DFT results

compound & symmetry & functional & result \\
\hline
Al4 C4 Si1 & P63mc & r2SCAN meta-GGA & cohesive energy per atom 5.59 eV atom⁻¹ \\
Ba1 Bi1 Pt2 Sn1 & P21/m & r2SCAN meta-GGA & cohesive energy per atom 4.57 eV atom⁻¹; electronic density of states at the Fermi level N(EF) 0.448 per eV per atom \\
Ag18CuN6Se5O18 & P3 & r2SCAN meta-GGA & cohesive energy per atom 3.10 eV atom⁻¹ \\
Fe5 Si3 U1 & P4/mmm & r2SCAN meta-GGA & cohesive energy per atom 5.06 eV atom⁻¹ \\